Q: What does r2SCAN+rVV10 with HSE06 band edges give for 1T-HfS2 (space group P-3m1)?
A: The n type limit below conduction band is -0.91 eV.